First-principles data

## abstraction reaction Cl + Cu(Me-amd) → HCl + Cu(CH3NC(CH2)NCH3) (gas phase), Me-amd: N,N'-dimethylacetamidinate
transition-state theory with Eckart tunneling on PBE0-D3(BJ)//ωB97X-D3(BJ) results
remark: not checked against measurements; the pair may be trapped as a complex
log₁₀[k_∞(100 °C)/(cm³ molec⁻¹ s⁻¹)]: -9.4
log₁₀[k_∞(200 °C)/(cm³ molec⁻¹ s⁻¹)]: -9.3
log₁₀[k_∞(300 °C)/(cm³ molec⁻¹ s⁻¹)]: -9.3
log₁₀[k_∞(400 °C)/(cm³ molec⁻¹ s⁻¹)]: -9.4

## Cu(iPr-amd) + NH2 → Cu(CH3CH(CH3)NC(CH3)NC(CH3)CH3) + NH3 in the gas phase, iPr-amd: N,N'-diisopropylacetamidinate
transition-state theory with Eckart tunneling on PBE0-D3(BJ)//ωB97X-D3(BJ) results
remark: not checked against measurements; in ωB97M-V at 300 °C it's limited by collisions, so only an upper bound; overstated, as the saddle lies below the reactants
log₁₀[k_∞(100 °C)/(cm³ molec⁻¹ s⁻¹)]: -9.2
log₁₀[k_∞(200 °C)/(cm³ molec⁻¹ s⁻¹)]: -9.2
log₁₀[k_∞(300 °C)/(cm³ molec⁻¹ s⁻¹)]: -9.1
log₁₀[k_∞(400 °C)/(cm³ molec⁻¹ s⁻¹)]: -9.1

## gas-phase ligand exchange PtH(MeCp)(CH3)2 + BH3 → PtH2(MeCp)(CH3) + BH2CH3
transition-state theory with Eckart tunneling on r2SCAN-D4//ωB97X-D3(BJ) results
remark: not checked against measurements; a lower saddle may exist
log₁₀[k_∞(100 °C)/(cm³ molec⁻¹ s⁻¹)]: -20.9
log₁₀[k_∞(200 °C)/(cm³ molec⁻¹ s⁻¹)]: -19.3
log₁₀[k_∞(300 °C)/(cm³ molec⁻¹ s⁻¹)]: -18.3
log₁₀[k_∞(400 °C)/(cm³ molec⁻¹ s⁻¹)]: -17.5

## gas-phase abstraction Rh(EtCp)(chd) + CH3 → Rh(cyclo[C(CHCH3)CHCHCHCH])(chd) + CH4, chd: 1,3-cyclohexadiene
transition-state theory with Eckart tunneling on PW6B95-D3(BJ)//ωB97X-D3(BJ) results
remark: not checked against measurements
log₁₀[k_∞(100 °C)/(cm³ molec⁻¹ s⁻¹)]: -16.3
log₁₀[k_∞(200 °C)/(cm³ molec⁻¹ s⁻¹)]: -15.7
log₁₀[k_∞(300 °C)/(cm³ molec⁻¹ s⁻¹)]: -15.3
log₁₀[k_∞(400 °C)/(cm³ molec⁻¹ s⁻¹)]: -14.9

## the gas-phase protolysis RhF6 + CH3C(O)OH → Rh(CH3C(O)O)F5 + HF
transition-state theory with Eckart tunneling on ωB97M-V//ωB97X-D3(BJ) results
remark: this method missed its lab check on rates; overstated, as the saddle lies below the reactants
log₁₀[k_∞(100 °C)/(cm³ molec⁻¹ s⁻¹)]: -9.5
log₁₀[k_∞(200 °C)/(cm³ molec⁻¹ s⁻¹)]: -9.6
log₁₀[k_∞(300 °C)/(cm³ molec⁻¹ s⁻¹)]: -9.9
log₁₀[k_∞(400 °C)/(cm³ molec⁻¹ s⁻¹)]: -10.2

## vapor-phase conversion of Rh(CH2CHCH2)(CO)2 into RhH(CH2CHCH2)(CH3)(CO)2 via CH4 oxidative addition
transition-state theory with Eckart tunneling on ωB97M-V//ωB97X-D3(BJ) results
remark: this method missed its lab check on rates; may be far slower at low pressure
log₁₀[k_∞(100 °C)/(cm³ molec⁻¹ s⁻¹)]: -35.0
log₁₀[k_∞(200 °C)/(cm³ molec⁻¹ s⁻¹)]: -30.3
log₁₀[k_∞(300 °C)/(cm³ molec⁻¹ s⁻¹)]: -27.2
log₁₀[k_∞(400 °C)/(cm³ molec⁻¹ s⁻¹)]: -25.0

## protolysis reaction SnCl4(g) + HN(CH3)2(g) → Sn(N(CH3)2)Cl3(g) + HCl(g)
transition-state theory with Eckart tunneling on PBE0-D3(BJ)//ωB97X-D3(BJ) results
remark: the same calculation in ωB97M-V missed its lab check on rates
log₁₀[k_∞(100 °C)/(cm³ molec⁻¹ s⁻¹)]: -18.9
log₁₀[k_∞(200 °C)/(cm³ molec⁻¹ s⁻¹)]: -17.7
log₁₀[k_∞(300 °C)/(cm³ molec⁻¹ s⁻¹)]: -17.1
log₁₀[k_∞(400 °C)/(cm³ molec⁻¹ s⁻¹)]: -16.7

## the gas-phase ligand exchange MoHCl3 + SiH4 → MoH2Cl2 + SiH3Cl
transition-state theory with Eckart tunneling on r2SCAN-D4//ωB97X-D3(BJ) results
remark: not checked against measurements
log₁₀[k_∞(100 °C)/(cm³ molec⁻¹ s⁻¹)]: -25.4
log₁₀[k_∞(200 °C)/(cm³ molec⁻¹ s⁻¹)]: -22.8
log₁₀[k_∞(300 °C)/(cm³ molec⁻¹ s⁻¹)]: -21.0
log₁₀[k_∞(400 °C)/(cm³ molec⁻¹ s⁻¹)]: -19.8